Computed values

LAK on r²SCAN geometries predicts that GaN:Y (P63mc, [Y] = 2.7×10²¹ cm⁻³, 6.25% of Ga sites) (periodic array of neutral dopants, at the undoped r2SCAN lattice, no spin-orbit coupling) (remark: not checked against measurements) has a mean energy of the Y d level in the conduction band (above the valence band edge) of 6.01 eV, a bottom of the Y d level in the conduction band (above the valence band edge) of 5.11 eV, a top of the Y d level in the conduction band (above the valence band edge) of 7.22 eV, a filling of the Y d level in the conduction band of 0.0 % and a share on Y of the Y d level in the conduction band of 37 %.